Mg17 Sr2 (R-3m), spin polarization neglected by r²SCAN → E_f -0.05 eV atom⁻¹
Ho2GaSb4 (P-4m2) by r2SCAN+rVV10 → E_f -0.72 eV atom⁻¹
Bi4 Ge5 O18 Rh1 (Pm) by r²SCAN → E_f -1.46 eV atom⁻¹
Cl2 Si1 Y2 (R-3m) by HSE06+D3 → E_f -1.82 eV atom⁻¹
Al1 Ca2 Cl1 O3 (P4/nmm) by r2SCAN+rVV10 → E_f -3.25 eV atom⁻¹
Cd1 Ga1 Sb3 Sn1 (Imm2) by r2SCAN+rVV10 → E_f -0.06 eV atom⁻¹
La3N2Cl3 (Cmcm) by r2SCAN+rVV10 → E_f -2.38 eV atom⁻¹
Mg1 O20 V8 (Pm) by r2SCAN+rVV10 → E_f -2.56 eV atom⁻¹
Bi4 Pt3 Te2 (C2/m) by r2SCAN+D4 → E_f -0.32 eV atom⁻¹
Fe2MnSi (Fm-3m) by r²SCAN → E_f -0.18 eV atom⁻¹
CoSn-type PtTl by r²SCAN → E_f -0.16 eV atom⁻¹
Cu4 Lu3 Sn4 (Immm) by r²SCAN → E_f -0.47 eV atom⁻¹
La1 Mn4 Si2 (Cmmm), spin polarization neglected by r²SCAN → E_f -0.17 eV atom⁻¹
BiNiO4 (I41md) by r²SCAN → E_f -0.90 eV atom⁻¹
Ca3FeScSi3O12 (Ia-3) by r2SCAN+U → E_f -3.26 eV atom⁻¹
Cu2 Ga1 Te3 (Imm2) by r2SCAN+rVV10 → E_f -0.24 eV atom⁻¹
Mn1 Sn2 Te4 (R-3m) by r2SCAN+rVV10 → E_f -0.34 eV atom⁻¹
LiSi2As3 (Cc) by r2SCAN+rVV10 → E_f -0.26 eV atom⁻¹
Ag16Sn7TcTe8S16 (Fmm2) by r2SCAN+rVV10 → E_f -0.22 eV atom⁻¹
sulvanite-type Cu3TaSe4 (P-43m) by r²SCAN → E_f -0.60 eV atom⁻¹
Cu2 Ga3 Hf2 (Cmcm) by r²SCAN → E_f -0.41 eV atom⁻¹
As3 Sn4 (R-3m) by r2SCAN+rVV10 → E_f -0.09 eV atom⁻¹
Y12Cu5In (Immm) by GGA-PBEsol → E_f -0.21 eV atom⁻¹
Ag2 Ir1 O4 (P2/m) by r²SCAN → E_f -0.46 eV atom⁻¹